| compound | space group | system | functional | remark | result |
|---|---|---|---|---|---|
| TiVO4 | Pmma | (110) surface, 6.6 Å film | WC | - | work function 5.2 eV |
| Ti2Pt2In(100) | P4/mbm, tetragonal | d_slab = 3.7 Å | r2SCAN meta-GGA | - | mean NN distance 2.629 Å; vertical distance between the film's topmost and bottommost nuclei 3.082 Å; minimum atomic pair distance r_min 2.555 Å |
| Zr3Se | - | (110) film, approx. thickness 8 Å, Hf instead of the outermost Zr | BLYP | - | work function 2.7 eV |
| SrPt2As2(010) | P21/c, monoclinic | d_slab = 8.9 Å | mBEEF | - | work function 4.1 eV |
| Ti2W7 | P-3m1, trigonal | - | r2SCAN meta-GGA | - | a 4.478 Å; c-axis length 8.190 Å |
| Cd3Hg2Se2Te3(010) | Cm, monoclinic | d_slab = 6.7 Å | r2SCAN meta-GGA | - | EA 4.1 eV |
| Ti3Pd5 | P4/mmm, tetragonal | In_Ti defect (next to 10 Pd and 4 Ti), 1 out of 12 | SG4 | - | DOS within ~0.4 eV of EF 0.814 states/eV per atom |
| Hf3Pd2In3(10-10) | P-62m, hexagonal | d_slab = 12.9 Å | TASK | - | DOS within ~0.2 eV of EF 0.569 states/eV per atom |
| MgC2 | P42/mnm | Cl substituting for Mg, 1 in 16 | r2SCAN meta-GGA | - | total spin magnetic moment of the cell 1 μ_B; maximum site-projected spin moment 0.302 μ_B |
| KTlCl2 | P4/mmm | Sr substituting for K, 1 in 8 | r2SCAN meta-GGA | - | substitutional energy 0.0 eV |
| Ca2Pd2In | C2/c, monoclinic | - | DFT-LDA | doubtful: it includes the strain energy of another functional's geometry | heat of formation -0.7 eV per atom |
| Cr2CoGaO6 | R3, rhombohedral | - | RS-DDH | doubtful | calculated max. energy gap near EF 1.579 eV; calculated energy gap between occupied and unoccupied states 1.579 eV |